Computed values

Task: estimate the r²SCAN result for GaN [C2/m].
Answer: lattice constant a 5.476 Å, lattice constant b 3.160 Å, lattice constant c 5.839 Å, density 5.796 g/cm³, mean distance to the nearest neighbour 1.755 Å and mean distance from N to its 4 nearest neighbours 1.871 Å
Measurements on GaN (wurtzite, P63mc) find a density of 6.15 g/cm³.

Q: What does PBEsol give for NiCdAl4 [C2/m]?
A: The lattice constant a is 7.155 Å, the lattice constant b is 4.139 Å, the lattice constant c is 7.463 Å, the density is 4.422 g/cm³, the mean distance to the nearest neighbour is 2.433 Å and the mean distance from Ni to its 8 nearest neighbours is 2.442 Å.

Q: What does PBEsol give for Zn substituting for Co (next to 8 Co and 4 Ir) in IrCo3 [Cmmm] (8.33% Zn)?
A: The lattice constant a is 5.093 Å, the lattice constant b is 7.105 Å, the lattice constant c is 2.575 Å, the mean distance from the doped site to its 12 nearest neighbours is 2.582 Å and the change in volume per atom is 1.478 %.

Q: What does r²SCAN give for Pd$_3$Ni$_4$Ge$_4$Si [#42]?
A: The lattice constant a is 7.452 Å, the lattice constant b is 7.453 Å and the lattice constant c is 11.87 Å.

Q: What does r²SCAN+D3(BJ) give for ordered W$_{0.5}$Mo$_{0.5}$S$_{1.5}$Se$_{0.5}$ [#8]?
A: The lattice constant a is 25.73 Å, the lattice constant b is 3.202 Å, the lattice constant c is 5.542 Å, the density is 6.776 g/cm³, the mean distance to the nearest neighbour is 2.420 Å and the β of the conventional cell is 102.3 °.

Q: What does PBEsol give for a (111) film of CuNi3 (about 8 Å thick)?
A: The lattice constant a is 4.929 Å, the mean distance to the nearest neighbour is 2.434 Å and the height between the outermost atoms is 6.128 Å.

Task: estimate the r²SCAN result for P substituting for O in Ba2OI2 [Ibam] (1 in 10).
Answer: lattice constant a 7.652 Å, lattice constant b 14.00 Å, lattice constant c 6.996 Å, mean distance from the doped site to its 4 nearest neighbours 2.993 Å and change in volume per atom 2.617 %

Q: What does r²SCAN+D3(BJ) give for the I$_{\mathrm{Te}}$ defect (next to 3 Pt) in HfPt$_3$Se$_4$Te$_4$ [#143] (substitution level 1/12)?
A: The lattice constant a is 7.680 Å.

Q: What does PBEsol give for HfMoP [#189]?
A: The lattice constant a is 6.858 Å, the lattice constant c is 3.378 Å, the density is 11.06 g/cm³, the mean distance to the nearest neighbour is 2.550 Å and the shortest distance between two atoms is 2.422 Å.

Task: estimate the r²SCAN result for the N$_{\mathrm{O}}$ defect in CaSeO$_4$ [#88] (substitution level 1/16).
Answer: lattice constant a 5.069 Å, lattice constant c 11.68 Å, mean distance from the doped site to its nearest neighbour 1.737 Å and change in volume per atom 0.998 %

Q: What does PBEsol give for F substituting for O in cubic Ag2O [Pn-3m] (1 in 8)?
A: The lattice constant a is 4.752 Å, the mean distance from the doped site to its 4 nearest neighbours is 2.198 Å and the change in volume per atom is 3.124 %.

Task: estimate the PBE result for the Pd$_{\mathrm{Ru}}$ defect (next to 4 Al, 4 Ru and 4 Ti) in Ti$_2$Ru$_3$Al$_3$ [#115] (substitution level 1/12).
Answer: lattice constant a 3.821 Å, lattice constant c 8.059 Å, mean distance from the doped site to its 12 nearest neighbours 2.817 Å and change in volume per atom 0.546 %

Q: What does PBE give for the P$_{\mathrm{As}}$ defect (site 1 of 2) in TiP-type ZrAs (25% P-doped)?
A: The lattice constant a is 3.792 Å, the lattice constant c is 12.89 Å, the mean distance from the doped site to its 6 nearest neighbours is 2.598 Å and the change in volume per atom is -2.706 %.

Task: estimate the r²SCAN result for ZrVSi$_4$ [#22].
Answer: lattice constant a 4.847 Å, lattice constant b 8.379 Å, lattice constant c 8.639 Å, density 4.818 g/cm³, mean distance to the nearest neighbour 2.553 Å and mean distance from Zr to its 10 nearest neighbours 2.719 Å

Task: estimate the LDA result for the Y$_{\mathrm{Ba}}$ defect in ordered BaZr$_{0.5}$Ti$_{0.5}$O$_3$ [#99] (substitution level 1/6).
Answer: lattice constant a 5.656 Å, lattice constant c 4.110 Å and change in volume per atom -1.256 %

Q: What does PBEsol give for the Cu$_{\mathrm{Ir}}$ defect in Ir$_2$AlSi$_2$ [#164] (25% Cu-doped)?
A: The lattice constant a is 4.155 Å, the lattice constant c is 4.875 Å, the mean distance from the doped site to its 8 nearest neighbours is 2.531 Å and the change in volume per atom is -0.477 %.

Task: estimate the PBEsol result for Au substituting for Cu in CoCuO4 [Cmmm] (1 in 4).
Answer: lattice constant a 6.096 Å, lattice constant b 6.246 Å, lattice constant c 2.946 Å, mean distance from the doped site to its 6 nearest neighbours 1.986 Å and change in volume per atom 3.214 %

Q: What does r²SCAN give for CoAgCu2 [P3m1]?
A: The lattice constant a is 2.634 Å, the lattice constant c is 8.657 Å, the density is 9.386 g/cm³, the mean distance to the nearest neighbour is 2.550 Å and the mean distance from Co to its 12 nearest neighbours is 2.646 Å.

Q: What does r²SCAN give for the Mn$_{\mathrm{Ga}}$ defect (site 3 of 5) in ordered In$_{0.375}$Ga$_{0.625}$N [#156] (substitution level 1/15)?
A: The lattice constant a is 3.328 Å, the lattice constant c is 21.67 Å, the mean distance from the doped site to its 4 nearest neighbours is 2.005 Å and the change in volume per atom is 0.197 %.

Q: What does r²SCAN give for AgIn [#6]?
A: The lattice constant a is 5.475 Å, the lattice constant b is 4.696 Å, the lattice constant c is 8.406 Å and the β of the conventional cell is 104.2 °.

Q: What does PBEsol give for a slab cut parallel to the (001) plane of TiGeSi (thickness: approx. 9 Å, indexing: ordered cell)?
A: The lattice constant a is 4.839 Å, the lattice constant b is 4.839 Å, the mean distance to the nearest neighbour is 2.526 Å and the height between the outermost atoms is 6.822 Å.

Q: What does LDA give for 2H-SiC [P63mc]?
A: The lattice constant a is 3.056 Å, the lattice constant c is 5.015 Å, the density is 3.284 g/cm³, the mean distance to the nearest neighbour is 1.871 Å and the shortest distance between two atoms other than H is 1.871 Å.
Experimentally, SiC (P63mc) has a = 3.08, c = 5.05 Å (2H (wurtzite)) and a density of 3.2 g/cm³ (2H wurtzite, single crystal, X-ray density, X-ray diffraction).

Task: estimate the PBEsol result for the Sn$_{\mathrm{As}}$ defect (next to 4 Ga) in Ga$_5$AlP$_3$As$_3$ [#1] (substitution level 1/9).
Answer: lattice constant a 3.925 Å, lattice constant b 7.913 Å, lattice constant c 8.845 Å, mean distance from the doped site to its 4 nearest neighbours 2.554 Å and change in volume per atom 1.370 %

Task: estimate the PBEsol result for HfZr$_3$NbN$_5$ [#8].
Answer: lattice constant a 10.60 Å, lattice constant b 3.184 Å and lattice constant c 7.801 Å